First-principles data

amorphous In-Ga oxide (In:Ga = 1:1), O atom (neighbours In at 2.09 Å (which has 5 O), In at 2.09 Å (5 O), In at 2.15 Å (6 O); 2.42 Å from the defect) at an O vacancy (charge +2; the missing O was bonded to 3 In and 1 Ga; nearest metals Ga at 2.0 Å, In at 2.3 Å, In at 2.5 Å, In at 2.7 Å and In at 3.3 Å) by HSE06 on r2SCAN geometries (remark: such values missed their lab check; a learned potential made the glass) -> ¹⁷O QCC (C_Q) 5.73 MHz, quadrupolar asymmetry parameter η_Q 0.40
a-InGaZnO4 (low density, 5.24 g/cc), O atom (bonded to 3 Ga; 3.76 Å from the defect) at an O vacancy holding one H (charge +1; as H on metal; the missing O was bonded to 1 Ga and 2 Zn; nearest metals Ga at 1.6 Å, Zn at 2.0 Å, Zn at 2.1 Å, Zn at 3.4 Å and Ga at 3.6 Å) by r²SCAN (remark: such values missed their lab check; a learned potential made the glass) -> ¹⁷O QCC (C_Q) 4.28 MHz, quadrupolar asymmetry parameter η_Q 0.72
amorphous In-Ga-Zn oxide (In:Ga:Zn = 1:2:1), O atom (bonded to 2 Ga and 1 Zn; to 1 In and 2 Ga without the defect; 2.58 Å from the defect) at an O vacancy (charge +2; the missing O was bonded to 2 Ga and 1 Zn; nearest metals Zn at 2.2 Å, Ga at 2.3 Å, Ga at 2.6 Å, Zn at 3.3 Å and Zn at 3.5 Å) by LAK on r2SCAN geometries (remark: such values missed their lab check; a learned potential made the glass) -> ¹⁷O QCC (C_Q) 4.19 MHz
a-In–Ga–Zn–O with cation ratio In:Ga:Zn = 1:4:1, O atom (bonded to 3 Ga; 3.17 Å from the defect) at an O vacancy holding one H (charge +1; as H on metal; the missing O was bonded to 1 In and 2 Ga; nearest metals Zn at 2.0 Å, In at 2.3 Å, Ga at 2.7 Å, Ga at 3.1 Å and Ga at 3.4 Å) by HSE06 on r2SCAN geometries (remark: such values missed their lab check; a learned potential made the glass; includes a lasting rearrangement of the glass) -> ¹⁷O QCC (C_Q) 6.71 MHz
amorphous In-Ga-O with In:Ga = 3:1, O atom (bonded to 2 In and 1 Ga; to 3 In and 1 Ga without the defect; 3.71 Å from the defect) at interstitial H (charge -1; as a hydroxyl; nearest metals In at 2.5 Å, In at 2.7 Å, In at 2.7 Å, In at 2.7 Å and In at 2.8 Å) by HSE06 on r2SCAN geometries (remark: such values missed their lab check; a learned potential made the glass; it may ionize in a larger cell; metals trap two of the electrons, and in HSE06 such forms are almost never as stable as charge +1) -> ¹⁷O QCC (C_Q) 3.37 MHz
a-In–Ga–Zn–O with cation ratio In:Ga:Zn = 2:1:1, O atom (bonded to 3 In and 1 Ga; 3.65 Å from the defect) at an O vacancy (charge +2; the missing O was bonded to 3 In; nearest metals In at 2.2 Å, In at 2.5 Å, Ga at 2.7 Å, Zn at 2.7 Å and Zn at 2.8 Å) by r²SCAN (remark: such values missed their lab check; a learned potential made the glass; includes a lasting rearrangement of the glass) -> ¹⁷O QCC (C_Q) 3.43 MHz, quadrupolar asymmetry parameter η_Q 0.52
amorphous In-Ga-Zn oxide (In:Ga:Zn = 2:1:3), O atom (bonded to 1 In and 3 Zn; 3.91 Å from the defect) at an O vacancy (charge 0; the missing O was bonded to 1 In, 2 Ga and 1 Zn; nearest metals Ga at 1.5 Å, In at 1.9 Å, Zn at 2.0 Å, Ga at 2.4 Å and In at 3.2 Å) by LAK on r2SCAN geometries (remark: such values missed their lab check; a learned potential made the glass; the sign means little, as η is near 1) -> ¹⁷O QCC (C_Q) 2.99 MHz
amorphous Ga-Zn-O with Ga:Zn = 1:5, O atom (bonded to 4 Zn; 3.81 Å from the defect) at an O vacancy (charge 0; the missing O was bonded to 4 Zn; nearest metals Zn at 1.5 Å, Zn at 1.6 Å, Zn at 2.3 Å, Zn at 2.4 Å and Zn at 3.6 Å) by HSE06 on r2SCAN geometries (remark: such values missed their lab check; a learned potential made the glass) -> ¹⁷O QCC (C_Q) -3.80 MHz
amorphous In-Ga-O with In:Ga = 2:1, O atom (bonded to 4 In; 2.86 Å from the defect) at interstitial H (charge -1; as a hydroxyl; nearest metals In at 2.5 Å, Ga at 2.5 Å, In at 2.6 Å, In at 2.6 Å and In at 2.9 Å) by r²SCAN (remark: such values missed their lab check; a learned potential made the glass; it may ionize in a larger cell; metals trap two of the electrons, and in HSE06 such forms are almost never as stable as charge +1; includes a lasting rearrangement of the glass) -> ¹⁷O QCC (C_Q) -2.80 MHz, quadrupolar asymmetry parameter η_Q 0.69
amorphous In-Ga-Zn oxide (In:Ga:Zn = 1:3:6), O atom (bonded to 1 In, 1 Ga and 2 Zn at 1.92 to 2.22 Å), defect-free, quenched sample 4 by r²SCAN (remark: such values missed their lab check; a learned potential made the glass) -> ¹⁷O QCC (C_Q) -2.46 MHz, quadrupolar asymmetry parameter η_Q 0.34
amorphous In-Zn oxide (In:Zn = 2:1), O atom (bonded to 4 In; 3.21 Å from the defect) at an O vacancy holding one H (charge -1; as H on metal; the missing O was bonded to 3 In and 1 Zn; nearest metals Zn at 1.8 Å, In at 1.8 Å, In at 2.2 Å, Zn at 2.9 Å and In at 3.2 Å) by HSE06 on r2SCAN geometries (remark: such values missed their lab check; a learned potential made the glass; it may ionize in a larger cell; metals trap two of the electrons, and in HSE06 such forms are almost never as stable as charge +1) -> ¹⁷O QCC (C_Q) -2.29 MHz
a-In–Ga–Zn–O with cation ratio In:Ga:Zn = 3:1:1, O atom (bonded to 3 In and 1 Ga; 3.15 Å from the defect) at an O vacancy (charge +2; the missing O was bonded to 2 In and 1 Ga; nearest metals Ga at 1.9 Å, In at 2.2 Å, In at 2.2 Å, In at 3.4 Å and In at 3.8 Å) by LAK on r2SCAN geometries (remark: such values missed their lab check; a learned potential made the glass; includes a lasting rearrangement of the glass) -> ¹⁷O QCC (C_Q) -3.58 MHz